formula, system, theory, remark, "σ_peak (O K-edge absorption, 1st of 4 peaks) [Mb]", absolute height of the 2nd of 4 peaks in the oxygen K-edge absorption spectrum [Mb], oxygen K-edge X-ray absorption cross section at peak 3 of 4 [Mb], O K-edge XAS intensity at the top of peak 4 of 4 (as a cross section) [Mb]
underdense amorphous InGaZnO4 of density 5.24 g/cm³, "O atom (neighbours Ga at 1.87 Å (which has 4 O), Zn at 1.89 Å (3 O), Zn at 2.06 Å (4 O), Zn at 2.12 Å (4 O); 3.26 Å from the defect) at an O vacancy (charge +2; the missing O was bonded to 2 Ga and 2 Zn; nearest metals Zn at 1.8 Å, Zn at 2.5 Å, Ga at 2.5 Å, Ga at 2.6 Å and Zn at 3.5 Å), 1 eV broadening, energy scale calibrated to ZnO's measured peak", r2SCAN with a full core hole, not checked against measurements; a learned potential made the glass; includes a lasting rearrangement of the glass, 1.16, 0.93, 0.66, 0.50